DFT results

formula & space group & case & theory & remark & result \\
\hline
Ge(100)-(2×1), with one OH and one H on each dimer, and every OH on the same side of the row & - & reaction O-H* + MoO2Cl2 → O-MoO2Cl* + HCl (first ligand exchange), 1.28 nm² cell & HSE06-D3(BJ)//r2SCAN+rVV10 & not checked against measurements & ΔE_ads before reaction (negative if bound) -1.27 eV; E(separated products) − E(separated reactants) -0.50 eV; reaction energy from separated reactants to adsorbed products, before desorption -0.76 eV; desorption energy of the gaseous product 0.26 eV \\
3C-SiC & F-43m & Fe on C's site, charge +1, 1 unpaired electron, Fe relaxed off the site, like an interstitial beside a vacancy, no free-carrier scattering, 1e20 defects/cm³ & PBEsol (partly with r2SCAN force constants) + T-matrix and Boltzmann transport & the same calculation in r2SCAN missed its lab check on dopants that give free carriers; the defect's scattering is probably a little low; leaves out scattering by the defect's spin or reorientation; may not be converged in the phonon mesh; from a small supercell, whose images affect the defect strongly; rough, as it relaxed to another structure than r2SCAN's; that move may be an artifact of one k-point; sensitive to a small gap between the defect's levels & lattice thermal conductivity at 300 K with defect scattering from force-constant changes only 176 W m⁻¹ K⁻¹ \\
gaseous GeH2(py) & - & name: dihydrido(pyridine)germanium & ωB97X-D3(BJ) & - & distance between the central Ge atom and a coordinating H atom 1.594 Å; Ge-N internuclear distance 2.132 Å; H–Ge–H angle 93 degrees; H–Ge–N interatomic angle 88 degrees \\
wurtzite GaN & P63mc & interstitial Ti, charge +3, spin 1/2, about Cs symmetry, nucleus: Ti with 6 N at 1.83 to 2.68 Å and 5 Ga at 2.46 to 2.58 Å, part of the defect and with the most spin & r2SCAN on HSE06 geometries & transition-metal guests' couplings missed their lab check; the orbital term is left out, and may be large; in a test radical the isotropic part was over 25% off the all-electron value & dipolar hyperfine constant T for ⁴⁷Ti (A∥ = a_iso + 2T) 13.2 MHz \\
one In atom on free-standing monolayer graphene with a pore from four removed atoms (one C and its three nearest neighbours) edged by 6 atoms each bearing one H & - & - & HSE06+rVV10 on r2SCAN+rVV10 geometries & the same calculation in r2SCAN+rVV10 missed its lab check & adsorption energy at the most stable site, relative to the isolated atom (positive = bound) 1.73 eV; saddle-point energy for permeation relative to the free atom 0.75 eV; ΔE_min (ref. adatom on pristine sheet) -0.79 eV; relative energy of the pass-through transition state (zero: adatom on pristine sheet) 1.69 eV \\
antipolar orthorhombic (Pbca) HfO2 with La on 6.25% of the cation sites and Ta on 6.25% of the cation sites & - & stress-free, one quasi-random Hf28La2Ta2O64 cell & r2SCAN+rVV10 & - & unit-cell volume per cation site 33.49 Å³ \\
amorphous mixed oxide of indium, gallium and zinc in the atomic proportions 5:1:6 & - & O atom (bonded to 1 In and 3 Zn; 3.89 Å from the defect) at interstitial H (charge +1; as a hydroxyl; nearest metals Zn at 2.3 Å, In at 2.4 Å, In at 2.5 Å, Zn at 2.6 Å and In at 3.0 Å) & r2SCAN meta-GGA & not checked against measurements; a learned potential made the glass; without the cell's charged background, about 0.2 eV higher per unit of positive charge; with the core hole its sign may differ & initial-state contribution to the O 1s binding energy shift from the average over O atoms in the defect-free film 0.05 eV; ΔEB(O 1s, initial state) with respect to the same site in the defect-free cell 0.07 eV \\
hydroxylated ZrO2(-111) in the monoclinic phase, with 4.5 bridging OH/nm² & - & reaction C3H9OSi* + H2 → C3H10OSi + H* at a full inhibitor layer of (dimethylamino)trimethylsilane (bound by SiMe3(NMe2) + H* → SiC3H9* + C2H7N; 3.0 per nm²), 1.33 nm² supercell & ωB97M-V//r2SCAN+rVV10 & r2SCAN+rVV10 missed its lab check on layers' densities and losses; a higher saddle may lie on the way; a lower path may exist & energy barrier with respect to the adsorbed state 1.26 eV; TS energy relative to separated reactants 1.21 eV \\
Si & - & magnesium hopping between interstitial positions, path: the lowest for long-range travel, charge +2 & DFT (PBEsol) & - & activation energy for migration 1.04 eV \\
reduced-density amorphous InGaZnO4 (ρ = 5.24 g cm⁻³) & - & O atom (neighbours Zn at 1.92 Å (which has 3 O), Ga at 1.92 Å (4 O), Zn at 1.99 Å (4 O); 2.44 Å from the defect) at an O vacancy holding one H (charge +1; as H on metal; the missing O was bonded to 2 Ga and 1 Zn; nearest metals Ga at 1.8 Å, Ga at 2.1 Å, Zn at 2.7 Å, In at 3.6 Å and In at 3.9 Å) & r2SCAN meta-GGA & not checked against measurements; a learned potential made the glass; without the cell's charged background, about 0.2 eV higher per unit of positive charge; with the core hole its sign may differ & initial-state contribution to the O 1s binding energy shift from the average over O atoms in the defect-free film 0.33 eV; ΔEB(O 1s, initial state) with respect to the same site in the defect-free cell 0.70 eV \\
elementary step MoO2I* + * → MoO2* + I* on Mo(321) & - & - & rev-vdW-DF2 & - & d(Mo–I) at the transition state for the bond being cleaved 3.26 Å; rigid-slab imaginary frequency at the first-order saddle point, given as a positive number 38 cm^-1; q_ads(TS), net Bader charge -1.95 e; ZPE correction to the forward barrier 0.00 eV \\
amorphous Si2N2O with one added La atom & - & +1 charge state, Fermi level at the middle of the gap, averaged over supercells using the most stable site in each & r2SCAN+rVV10 on r2SCAN geometries & not checked against measurements; a learned potential made the glass; the guest binds to a flaw of the glass in some cells; the glass settled further in some cells & solution energy relative to bulk La -3.08 eV; solution energy relative to a free La atom -7.30 eV \\
CH3CH2OH* → CH3CH2O* + H* on Cp-precovered Ru(0001) (1.9 Cp/nm²) & - & surface cell area 1.59 nm² & r2SCAN+rVV10//rev-vdW-DF2 & the same calculation in rev-vdW-DF2 missed its lab check on clean surfaces' barriers & activation energy from the adsorbed reactant 0.57 eV; reverse activation energy relative to the separately adsorbed products 1.31 eV \\
C & Fd-3m & B on C's site next to a vacancy of C, charge -1, spin 1, about C3v symmetry, nucleus: C with 3 C at 1.50 to 1.51 Å, with the most spin, mean of 3 alike & DD-PBE0 on HSE06 geometries & - & carbon-13 contact hyperfine coupling 126 MHz; b(¹³C) (where A∥ = a + 2b) 28.4 MHz; N↑ − N↓ in the atom's Voronoi cell 0.532 electrons \\
gas-phase reaction SiMe3(OMe) + HF → SiMe3F + MeOH & - & - & transition-state theory on PBE0-D3(BJ) & not checked against measurements; the barrier from the reactants' complex may be much higher & base-10 logarithm of the per-molecule reaction rate in s⁻¹ at 200 °C and p(co-reactant) = 100 Pa -5.4; base-10 logarithm of the per-molecule reaction rate in s⁻¹ at 300 °C and p(co-reactant) = 100 Pa -4.1; base-10 logarithm of the per-molecule reaction rate in s⁻¹ at 400 °C and p(co-reactant) = 100 Pa -3.1 \\
pristine (-111) facet of m-HfO2 & - & F atom (bonded to 3 Hf of the surface) of reacted F2 (split into 2 × F (on Hf)), coverage = 0.76/nm2 & HSE06 ΔSCF on r2SCAN+rVV10 geometries & not checked against measurements; other products may be lower & F 1s XPS chemical shift referenced to the F-bonded F atom of gas-phase F2 -7.54 eV \\